First-principles data

r²SCAN+rVV10 run on slab model of the monoclinic Hf0.5Zr0.5O2 (-111) surface (P21/c, free-standing, 2 cation layers), alternately stacked Hf and Zr planes, 2 F replacing one O at a coverage of 4 substitution(s) per 44 Å² cell on each face (remark: not checked against measurements; it may have no barrier to the lower form; only metastable) finished: magnitude of the in-plane cation–anion polar displacement at the film center = 0.020 Å, out-of-plane polar displacement of cations relative to anions at the film centre (magnitude) = 0.037 Å
r²SCAN+rVV10 run on free-standing (112) slab of tetragonal (P42/nmc) ZrO2 with 8 cation layers, top and bottom surfaces each with 3 O swapped for as many NH per 37 Å², Miller indices of the 3.6 × 3.6 × 5.2 Å cell (remark: not checked against measurements) finished: magnitude of the in-plane cation–anion polar displacement at the film center = 0.067 Å, out-of-plane polar displacement of cations relative to anions at the film centre (magnitude) = 0.000 Å